GGA-PBEsol gives the (110) surface of ScPtAgIn (F-43m) (11.6 Å film) a surface energy γ of 1.2 J m⁻². r2SCAN+rVV10 predicts that the (11-20) surface plane of CaBSi (P-6m2) (d_slab = 10.6 Å) (remark: doubtful: it includes the strain energy of another functional's geometry) has a surface energy γ of 1.7 J m⁻². r²SCAN predicts that the (110) surface of CrB-type YGe (Cmcm) (7.9 Å film) has a surface energy γ of 1.6 J m⁻². r²SCAN predicts that the (100) surface plane of Fe2Ni5 (C2/m) (d_slab = 15.0 Å) (remark: doubtful: it includes the strain energy of another functional's geometry) has a surface energy γ of 2.4 J m⁻². r²SCAN predicts that the (001) surface of HfZr2 (Cmcm) (5.1 Å film) has a surface energy γ of 1.7 J m⁻². DFT-LDA predicts that the (11-20) surface plane of chromium gallium carbide (R-3m) (d_slab = 8.5 Å) (remark: doubtful: it includes the strain energy of another functional's geometry) has a surface energy γ of 2.8 J m⁻². BEEF-vdW gives the (100) surface plane of HfPtPd2 (I4/mmm) (d_slab = 7.9 Å) (remark: doubtful: it includes the strain energy of another functional's geometry) a surface energy γ of 1.9 J m⁻². HSE gives the (001) surface plane of Zr6C2N (P42/mnm) (d_slab = 10.0 Å) (remark: doubtful: it includes the strain energy of another functional's geometry) a surface energy γ of 2.7 J m⁻². HSE gives the (010) surface plane of Sr2ZnPBi (P21/m) (d_slab = 8.9 Å) a surface energy γ of 0.7 J m⁻². PET-MAD-S 1.6 (machine-learned potential) predicts that the (100) surface plane of LaTi2Ga4 (I4/mmm) (d_slab = 6.8 Å) has a surface energy γ of 1.4 J m⁻². PET-OMAD-S (machine-learned potential) predicts that the (100) surface of CaZn2Sn2 (I4/mmm) (9.0 Å film) has a surface energy γ of 0.5 J m⁻². r²SCAN predicts that the (100) surface of Pd3Cu7 (C2/m) (19.3 Å film) has a surface energy γ of 1.8 J m⁻². N12 predicts that the (11-20) surface plane of CoWP2 (P63/mmc) (d_slab = 4.9 Å) has a surface energy γ of 2.6 J m⁻². r2SCAN+D3(BJ)+SOC gives the (100) surface of Ga2BAs2Sb (Imm2) (9.7 Å film) (remark: doubtful: it includes the strain energy of another functional's geometry) a surface energy γ of 0.9 J m⁻². SCAN gives the (010) surface plane of TaNbO5 (P21/m) (d_slab = 9.6 Å) (remark: doubtful: it includes the strain energy of another functional's geometry) a surface energy γ of 0.9 J m⁻². GAM gives the (010) surface of Mg6SSe5 (C2/m) (11.5 Å film) a surface energy γ of 0.5 J m⁻². rev-vdW-DF2 predicts that the (11-20) surface of VWTaC3 (P3m1) (7.6 Å film) (remark: doubtful: it includes the strain energy of another functional's geometry) has a surface energy γ of 3.3 J m⁻². PET-OMAD-S (machine-learned potential) predicts that the (10-10) surface plane of CaVGe3 (P63/mmc) (d_slab = 10.6 Å) has a surface energy γ of 0.9 J m⁻². AM05 predicts that the (110) surface plane of CuBiSF2 (Cmcm) (d_slab = 14.7 Å) (remark: doubtful: it includes the strain energy of another functional's geometry) has a surface energy γ of 0.4 J m⁻². HSE predicts that the (110) surface plane of Ta5Ru (P4/mmm) (d_slab = 4.5 Å) (remark: doubtful: it includes the strain energy of another functional's geometry) has a surface energy γ of 2.8 J m⁻². GGA-PBEsol gives the (11-20) surface of Sc4GaC2Bi (P-6m2) (8.4 Å film) a surface energy γ of 1.4 J m⁻². r²SCAN predicts that the (11-20) surface of Mo2AlC (R3m) (9.0 Å film) has a surface energy γ of 2.6 J m⁻². r2SCAN+D3(BJ) gives the (010) surface plane of Cs5H4Br (C2/m) (d_slab = 9.1 Å) a surface energy γ of 0.2 J m⁻². r²SCAN predicts that the (100) surface plane of ordered AlP0.8Sb0.2 (I-4) (d_slab = 8.8 Å) has a surface energy γ of 1.6 J m⁻². EAM (force field) gives the (11-20) surface plane of CoPt2Ni2 (R3m) (d_slab = 5.3 Å) a surface energy γ of 2.3 J m⁻². MS-PBEl predicts that the (100) surface plane of BaPd4Ge4 (I4/m) (d_slab = 8.6 Å) (remark: doubtful: it includes the strain energy of another functional's geometry) has a surface energy γ of 0.7 J m⁻². PET-MAD-S 1.6 (machine-learned potential) predicts that the (101) surface plane of Zr4IrPt (P4/mcc) (d_slab = 6.3 Å) has a surface energy γ of 1.8 J m⁻². SCAN+rVV10 gives the (010) surface of MgHgS2 (Cm) (8.2 Å film) (remark: doubtful: it includes the strain energy of another functional's geometry) a surface energy γ of 0.5 J m⁻². r²SCAN predicts that the (001) surface plane of TiW2 (I4/mmm) (d_slab = 9.5 Å) has a surface energy γ of 4.6 J m⁻². HSE predicts that the (010) surface plane of Zr2Co2Al (Immm) (d_slab = 15.6 Å) (remark: doubtful: it includes the strain energy of another functional's geometry) has a surface energy γ of 2.2 J m⁻². MACE-MPA-0 (machine-learned potential) predicts that the (100) surface plane of ZrNb2N (P4/nmm) (d_slab = 9.8 Å) has a surface energy γ of 2.2 J m⁻². optB86b-vdW predicts that the (010) surface of Mg2ZrO4 (C2/m) (6.6 Å film) (remark: doubtful: it includes the strain energy of another functional's geometry) has a surface energy γ of 1.4 J m⁻².